First-principles data

PBEsol (partly with r2SCAN force constants) + T-matrix and Boltzmann transport predicts that Nb replacing Mg (Nb_Mg) in magnesium oxide (neutral defect with 3 unpaired electrons, concentration 1 × 10²⁰ cm⁻³, T = 300 K, RTA) (remark: the same calculation in r2SCAN missed its lab check; leaves out scattering by the defect's spin or reorientation) has a phonon frequency at 50% cumulative lattice thermal conductivity of 6.2 THz and a phonon mean-free-path threshold below which 50% of heat conduction occurs of 23 nm. r²SCAN gives wurtzite-type GaN with magnesium substituted on 33.3% and niobium on 16.7% of the cation sites (zero stress, one Ga₂₄Mg₁₆Nb₈N₄₈ SQS supercell, coherent switching path through the planar layered-hexagonal structure) (remark: not checked against measurements) an energy barrier to polarisation reversal, ΔE_b of 129.4 meV per formula unit, an energy difference between the reversed and initial states at fixed dopant positions of -6.3 meV per formula unit and a ½ΔP on switching, c-axis component of 117.8 μC cm⁻². GGA-PBEsol gives w-Al₀.₆₇Sc₀.₃₃N:Ga with Ga at 8.33% of cation sites (zero stress, single Al₂₈Sc₁₆Ga₄N₄₈ SQS, monodomain state) (remark: not checked against measurements) a stiffness tensor element c11 of 293 GPa, a stiffness tensor element c12 of 148 GPa, a stiffness tensor element c13 of 131 GPa, a stiffness tensor element c33 of 190 GPa and a stiffness tensor element c44 of 93 GPa. RPBE//rev-vdW-DF2 gives Ru(Me-amd)2(CO)2 adsorbed on Ru/Si-terminated CsCl-type RuSi(110) (Me-amd: N,N'-dimethylacetamidinate) (remark: the same calculation in rev-vdW-DF2 missed its lab check) an adsorbate binding energy (negative = attractive) of 0.34 eV and a formation energy relative to Ru(s), CH₄(g), NH₃(g), H₂O(g) and H₂(g) of 15.59 eV. HSE06-D3(BJ)//r2SCAN+rVV10 with a ωB97M-V cluster correction gives the etch step (*O)2SiCl2 + HCl(g) + H2O(g) → (*O)SiCl3 + *OH + H2O(g) (HCl breaking the Si-O back bond, with H2O as the proton's relay; once the site has reacted with 1 HCl) on noncrystalline SiO₂ surface with 4.1 OH per 100 Å² (1.45 nm² slab cell, reaction at the Si with starting bonds of 1.60 and 1.61 Å to O and 2.02 and 2.04 Å to Cl, of which the 1.61 Å one is cleaved) (remark: r2SCAN+rVV10 missed its lab check on barriers; one patch of a glass that a learned potential made; one site of one small amorphous model; the surface is metastable, as it has a lower form) a ΔE‡ relative to the adsorbed reactants of 0.98 eV, a relative TS energy (separated reactants = 0) of -0.10 eV, a backward activation energy E_a,b (adsorbed products as reference) of 0.48 eV and an effective activation energy E_a,eff (largest rise from any state to any subsequent state, desorption included) of 1.01 eV. RPBE//rev-vdW-DF2 predicts that the reaction H2* + Cl* → HCl* + H* on Al-terminated θ-CuAl2(001) has an activation energy E_a (reference: reactants adsorbed separately) of 1.59 eV. RPBE on r2SCAN geometries gives vacancy-mediated migration of Ni in hexagonal ruthenium (No. 194) (on the Ru sublattice, in a pair with one Ru vacancy) (remark: not checked against measurements) an E_m (3D) of 1.91 eV, an energy of the highest solute–vacancy exchange transition state above the lowest-energy solute–vacancy pair of 1.58 eV and an impurity–vacancy binding energy (positive if attractive) of 0.13 eV. B2GP-PLYP-D3(BJ)//ωB97X-D3(BJ) predicts that the gas-phase dissociative ionization e⁻ + WEtCl5 → WEtCl4 + Cl⁺ + 2 e⁻ (remark: not checked against measurements) has a thermodynamic threshold energy at 0 K of 14.99 eV. CCSD(T)-corrected RPA+rSE//r2SCAN+rVV10 predicts that SiMe3(NMe2) adsorbed on β-Si3N4(0001) with 6.0 NH2 and 6.0 NH per nm² (undissociated, 0.67 molecules/nm²) (remark: not checked against measurements) has an electronic adsorption energy ΔE_ads, exothermic negative of -0.46 eV. r2SCAN+rVV10 gives the etch step *In + *OH + HI(g) → *In-I + H2O(g) (HI turning OH into H2O, with its I going to In) on a-InGaZnO₄, surface OH number density = 6.9 per nm² (1.16 nm² surface cell) (remark: not checked against measurements; no saddle was found; one patch of a glass that a learned potential made; the barrier from the intact adsorbed state is unknown; the surface is metastable, as it has a lower form) an E_TS − E_IS of 0.00 eV. r²SCAN predicts that a Ga atom (with a share of the trapped electrons; neighbours O at 1.89, 1.98 and 2.07 Å; nearest metal Ga at 2.64 Å; 1.42 Å from the defect) at an O vacancy (charge 0; the missing O was bonded to 3 Ga; nearest metals Ga at 1.4 Å, Ga at 1.6 Å, Ga at 2.3 Å, Zn at 3.2 Å and Ga at 3.3 Å) in amorphous Ga-Zn oxide (Ga:Zn = 2:1) (remark: not checked against measurements; a learned potential made the glass; with the core hole its sign may differ) has a Ga 1s binding energy shift without final-state effects, relative to the Ga average in the defect-free film of 0.39 eV and a Ga 1s binding energy shift without final-state effects, relative to the same atom in the absence of the defect of 0.09 eV. ωB97M-V//ωB97X-D3(BJ) predicts that the gas-phase dissociation GeH(NMe2)2⁻ → Ge(NMe2)2⁻ + H (remark: not checked against measurements) has a reaction energy for dissociation at 0 K of 2.93 eV.